Simulation summary

With PBE+D3, we obtain for antifluorite Na2O (P = 10 GPa) (remark: doubtful) a harmonic mean of the directional hole effective masses of 1.448 m₀.

Calculations on ordered In0.5Al0.5N (R-3m, no. 166) (under +2.25% shear between [1-100] and [0001]) with DFT (LDA) (remark: doubtful) yield a harmonic mean of the directional hole effective masses of 0.661 m₀.

Calculations on B1 NaBr (biaxial ε∥ = -0.5%, (110) plane) with DFT-PBEsol yield a harmonic mean of the directional hole effective masses of 0.952 m₀, an E_strained − E_unstrained of 0.176 meV/atom and a ⟨σ∥⟩ (tension positive) of -0.204 GPa.

With DFT-PBE, we obtain for S4 Sn1 Zr1 (I-4, no. 82) (remark: doubtful: it relaxed to a cell whose proportions differ from the given one's by over 8%) a harmonic mean of the directional hole effective masses of 1.590 m₀.

With DFT (LDA), we obtain for RbYTe2 (R-3m) a harmonic mean of the directional hole effective masses of 0.300 m₀, a Hill-averaged shear modulus GH of 19.57 GPa, a modulus of elasticity (Hill average) of 49.15 GPa, an elastic tensor component C11 of 60.55 GPa and an elastic tensor component C12 of 17.08 GPa.

Calculations on AlB2N2P (I-4m2) (+2.4% biaxial strain in the (001) plane) with DFT-PBE yield a harmonic mean of the directional hole effective masses of 0.421 m₀, an E_strained − E_unstrained of 12.77 meV/atom and a ⟨σ∥⟩ (tension positive) of 8.932 GPa.

Calculations on C4 Si3 Ti1 (P-4m2, no. 115) (biaxial ε∥ = -1%, (001) plane) with DFT-PBEsol yield a harmonic mean of the directional hole effective masses of 0.641 m₀, a Hill-averaged shear modulus GH of 88.24 GPa, a modulus of elasticity (Hill average) of 232.9 GPa, an elastic tensor component C11 of 451.8 GPa and an elastic tensor component C12 of 44.65 GPa.

With DFT (r2SCAN), we obtain for ordered Ga0.5In0.5N (R-3m, no. 166) (keeping the ScInN2 lattice) a harmonic mean of the directional hole effective masses of 0.645 m₀.